| Compound | Space group | System | Functional | Remark | Result |
|---|---|---|---|---|---|
| monoclinic Se<sub>3</sub>Sn<sub>2</sub>Te | Pm | two-dimensional structure, 1-layer | r2SCAN+D3(BJ) | doubtful | electron affinity (EA) 5.5 eV |
| scheelite NbO<sub>4</sub>Y | - | Te substituting for Nb, x_Te = 25% | HSE06 | doubtful: the cells may differ in a second way, such as a distortion that only some of them made, so their differences needn't come from the stated change | maximum site-projected spin moment 0.199 μB |
| In2SeS | Pmn21 | (110) surface, 3.8 Å film | vdW-DF3-opt1 | - | electron affinity (EA) 4.8 eV |
| tetragonal B<sub>2</sub>IrLa<sub>2</sub>N<sub>2</sub>Rh | P-4m2 | (001) surface, film thickness 22.5 Å | MGGAC | - | average DOS within approximately ±0.2 eV of the Fermi level 0.217 states/eV per atom |
| orthorhombic In<sub>5</sub>TaTi<sub>6</sub> | Cmmm | (010) surface, film thickness 13.1 Å | HSE06 | - | calculated VBM–CBM gap 0.0 eV |
| rhombohedral Al<sub>3</sub>As<sub>5</sub>BIn | R3m | (11-20) surface, film thickness 7.9 Å | r2SCAN+D3(BJ)-ATM | - | calculated VBM–CBM gap 1.2 eV |
| trigonal Nb<sub>10</sub>Si<sub>7</sub> | P-31m | Zn substituting for Si (6-fold site), 1 of 14 replaced | HSE06 | - | average DOS within approximately ±0.4 eV of the Fermi level 0.382 states/eV per atom |
| Y2MnS4 | Cmc21 | N substituting for S (site 4 of 4), 1 in 16 | HSE06 | not the ground state | calculated largest eigenvalue gap in the neighborhood of the Fermi level 0.859 eV; calculated HOMO-LUMO energy gap ΔE<sub>HL</sub> 0.611 eV; cell spin magnetic moment 19 μB; maximum site-projected spin moment 4.528 μB |
| Sc3ZnAl3Si2 | P-62m | - | MACE-MPA-0 (machine-learned potential) | - | single-crystal elastic constant C44 77.98 GPa; Voigt-Reuss-Hill Poisson ratio ν<sub>VRH</sub> 0.251; longitudinal wave velocity of the polycrystalline aggregate 6.902 km s⁻¹; transverse acoustic velocity v<sub>T</sub> in polycrystalline form 3.978 km s⁻¹; Debye temperature from elastic constants 509.6 K |
| γ-O<sub>2</sub>Te | - | Co substituting for Te, 1 of 8 replaced | HSE06 | - | lattice parameter along the a axis 4.584 Å; lattice parameter b 5.042 Å; lattice parameter c 8.813 Å; ⟨d<sub>NN</sub>⟩ (dopant site, 4-fold coordination) 1.789 Å; ΔV/V (per-atom volumes) 4.216 % |
| ScPd2Cu | I4/mmm | (100) surface, 8.0 Å film | r2SCAN | - | mean nearest-neighbor separation 2.682 Å; slab thickness between the outermost nuclei 6.055 Å; separation of the closest pair of atoms 2.666 Å |
| orthorhombic Au<sub>2</sub>CaZn<sub>5</sub> | Immm | - | r2SCAN | - | lattice parameter along the a axis 3.852 Å; lattice parameter b 7.412 Å; lattice parameter c 10.13 Å; mass density 8.734 g/cm3; mean nearest-neighbor separation 2.641 Å; separation of the closest pair of atoms 2.566 Å |